With DFT (r2SCAN), we obtain for Mn substituting for Zr (site 1 of 2) in HfZr2TiSi4 (space group Pm) (1 in 8) (remark: doubtful: it includes the strain energy of another functional's geometry) an energy of substitution of 2.19 eV. Calculations on Li4SnGe3N4O4 (space group P1) with MACE-MPA-0 (machine-learned potential) yield a speed of sound (shear waves, polycrystal) of 3.494 km s⁻¹ and a Debye temperature derived from elastic moduli of 503.9 K. With DFT-PBE, we obtain for a sheet of Sb2SeTe2 (under +0.75% of biaxial strain in its plane) (remark: doubtful) an electron affinity of 4.69 eV. Calculations on a fluorine substitutional on carbon (F(C)) (site 1 of 2) in epsilon-Fe2N-type ditungsten carbide (1 in every 9 substituted) with DFT-PBEsol yield a DOS within ~0.4 eV of EF of 0.597 states/eV per atom. With DFT-PBEsol, we obtain for the (010) surface of Ni3Te2 (space group P21/m) (7.5 Å film) a surface formation energy of 1.01 J m⁻². With DFT (r2SCAN), we obtain for a neutral oxygen vacancy (V(O)) (site 7 of 8) in SnGeSi2O8 (space group Pm) (48-atom cell, chemical potentials of the pure elements) a formation energy of 3.67 eV. With PET-OMat-S (machine-learned potential), we obtain for ordered Zr0.5Ti0.5Si (space group Pmn21) a bulk modulus B of 140 GPa. Calculations on a (001)-oriented FeCo2 surface (space group Cmcm) (4.1-Å-thick slab) with DFT-PBEsol yield a work function Φ of 5.08 eV. With DFT-PBEsol, we obtain for a chlorine substitutional on carbon (Cl(C)) (next to 3 Hf and 3 Zr) in Hf2ZrC3 (space group P-3m1) (1 in every 12 substituted) a DOS within ~0.4 eV of EF of 0.187 states/eV per atom. Calculations on a (110)-oriented chalcopyrite zinc silicon phosphide surface (3.8-Å-thick slab) with DFT (r2SCAN) yield an average distance from each atom to its closest neighbor of 2.190 Å, a distance between the top and bottom atomic planes of the slab of 2.734 Å and a minimum nearest-neighbour distance of 2.147 Å. Calculations on the (010) surface of SnGe2C3 (space group Imm2) (5.0 Å film, hydrogen-capped) with HSE06@PBE yield an electron affinity of 1.47 eV. Calculations on a neutral interstitial oxygen atom (O(i)) in indium (In) (space group Fm-3m) (27-atom cell, chemical potentials of the pure elements) with SevenNet-0 (machine-learned potential) yield a formation energy of -1.98 eV. With PBE+D3(BJ), we obtain for a freestanding sheet of MnCo2O6 (space group C2/m) (2-layer stack) a DOS within ~0.2 eV of EF of 0.748 states/eV per atom, a spin polarisation near the Fermi level of -41.19 % and a maximum local spin moment of 2.668 μ_B. With PBE+D3(BJ), we obtain for neutral interstitial hafnium (Hf(i)) in hafnium nitride chloride (HfNCl) (space group R-3m) (+1.6% biaxial epitaxial strain on (0001) (ordered-phase indexing), 24-atom simulation cell) (remark: doubtful) a maximum local spin moment of 0.709 μ_B. Calculations on simple hexagonal tin with DFT-PBEsol yield a calculated Eg of 0.00 eV. In the lab, Sn (α) shows a band gap of 0.0 eV (300 K, direct). Calculations on GaAlO3 (space group R32) with RPBE yield an E_f of -2.22 eV per atom. With PBE+D3, we obtain for In6As3Sb2P (space group P31m) an E_f of -0.20 eV per atom. With PBEsol+D3(BJ), we obtain for a phosphorus substitutional on sulfur (P(S)) (site 2 of 2) in Cd8S4Te3Se (space group P3m1) (25% P substitution) (remark: doubtful) a total spin moment ms of the cell of 0.184 μ_B and a maximum local spin moment of 0.021 μ_B. With DFT-PBEsol, we obtain for a (101)-oriented KInTe2 surface (space group I4/mcm) (5.5-Å-thick slab) an ionization potential of 4.50 eV. Calculations on Al3P2As (space group Imm2) with PET-OMat-S (machine-learned potential) yield an E_f of -0.58 eV per atom. With PET-OMAD-S (machine-learned potential), we obtain for a (010)-oriented Cd3S2Se surface (space group Imm2) (12.6-Å-thick slab) a surface formation energy of 0.42 J m⁻². Calculations on a fluorine substitutional on oxygen (F(O)) (site 2 of 3) in Li5TaO5 (space group C2/m) (20% F substitution) with DFT (r2SCAN) (remark: doubtful) yield a total spin moment ms of the cell of 1 μ_B. Calculations on a neutral germanium vacancy (V(Ge)) (site 1 of 4) in ordered Ge0.8Si0.2 (space group C2/m) (simulation box of 30 atoms) with r2SCAN0 (remark: doubtful) yield a total spin moment ms of the cell of 0.500 μ_B and a maximum local spin moment of 0.192 μ_B. With PET-OMat-S (machine-learned potential), we obtain for a bismuth substitutional on tin (Bi(Sn)) in ordered Sn0.5Si0.5O2 (space group P-421m) (1 in every 4 substituted) an energy of substitution of 3.17 eV. Calculations on a neutral yttrium vacancy (V(Y)) in YSc2N3 (space group C2/m) (simulation box of 24 atoms) with DFT-PBE (remark: doubtful: the moment doesn't fit the electron count, so bands are partly filled on this k-mesh) yield a total spin moment ms of the cell of 1.54 μ_B and a maximum local spin moment of 0.315 μ_B. With DFT (r2SCAN), we obtain for Ag8O3F (space group P-3m1) a V/N of 14.4 Å^3/atom. With PET-MAD-S 1.6+D3(BJ) (machine-learned potential), we obtain for a (0001)-oriented β-germanium nitride surface (space group P63/m) (7.8-Å-thick slab) a surface formation energy of 2.46 J m⁻². Calculations on a freestanding sheet of ordered W0.5Mo0.5Te2 (space group Pmn21) (3-layer stack) with PBE+D3(BJ) yield a cleavage energy of 0.60 J m⁻². With r2SCAN+rVV10, we obtain for NbWMo2 (space group Cmm2) a calculated Eg of 0.00 eV. With DFT-PBE, we obtain for the (100) surface of HfZrO4 (space group Pmmn) (5.4 Å film) an ionization potential of 4.83 eV. Calculations on a neutral molybdenum vacancy (V(Mo)) (site 2 of 2) in molybdenum mononitride (MoN) (space group P63/mmc) (simulation box of 32 atoms) with DFT-PBEsol yield an average outward breathing displacement of the defect's nearest neighbours of 0.004 Å and a largest displacement of a host atom of 0.091 Å. With DFT (LDA), we obtain for a neutral scandium-on-magnesium antisite defect (Sc(Mg)) in MgScGaO4 (space group R3m) (28-atom cell, chemical potentials of the pure elements) (remark: doubtful: it includes the strain energy of another functional's geometry) a formation energy of -0.78 eV.